Calculated properties

crystal; symmetry; theory; result
Cs4PtI2; Fd-3m, no. 227; DFT (PBE); "calculated density 3.56 g/cm^3; atomization energy per atom 2.42 eV per atom"
WMoF6; R-3, no. 148; r2SCAN+U; "calculated density 5.75 g/cm^3; energy above the lowest-energy combination of other phases -1 meV per atom"